We ran WC on Ag5O6Pb2 (space group P-31m, No. 162) and found that its electronic DOS in a window of about ±0.4 eV centered on the Fermi energy is 0.117 states/eV per atom. When cubic palladium diselenide (+2.4% uniaxial strain along [001]) is calculated with r2SCAN, the electronic DOS in a window of about ±0.4 eV centered on the Fermi energy is 0.539 states/eV per atom. We ran PBEsol on Zn4S2SeTe (space group Pmm2) (-1% biaxial strain in the (010) plane) and found that its lattice parameter a is 3.940 Å, its lattice parameter b is 4.012 Å, its lattice parameter c is 11.02 Å, its volumetric mass density is 5.074 g/cm3, its average nearest-neighbor distance ⟨dNN⟩ is 2.391 Å and its minimum first-shell coordination distance d_min of Se is 2.426 Å. When HgZn7Te8 (space group Pm) (+3% biaxial strain in the (010) plane) is calculated with r2SCAN, the lattice parameter a is 7.781 Å, the lattice parameter b is 4.277 Å, the lattice parameter c is 14.91 Å, the volumetric mass density is 5.707 g/cm3, the average nearest-neighbor distance ⟨dNN⟩ is 2.684 Å and the minimum first-shell coordination distance d_min of Zn is 2.656 Å.